DFT results

- LaAg2Al3 (space group P6/mmm): PBE calculated E_gap 0.0 eV
- AlBN₄Y₂ (space group Cm): PBE mean atomic volume 13 Å³ per atom
- intermetallic Au₂NiIn (space group Pmmm): PET-OMat-S (machine-learned potential) Voigt–Reuss–Hill shear modulus 28.58 GPa, polycrystalline Young's modulus (Hill) 79.72 GPa, Voigt-Reuss-Hill Poisson ratio ν_VRH 0.395, longitudinal acoustic velocity (polycrystalline average) 3.433 km s⁻¹, shear sound speed (polycrystalline) 1.431 km s⁻¹, Debye temperature Θ_D from the average sound velocity 187.9 K
- alpha-MnTe, +2.4% biaxial strain in the (0001) plane, other dimensions held: WC magnetization M 0.0 μB per atom